CaSc2In9 (space group P4/mmm), neutral Ca interstitial, 24-atom cell by r2SCAN+D3(BJ)-ATM → density of states within about 0.4 eV of the Fermi energy 0.422 states/eV per atom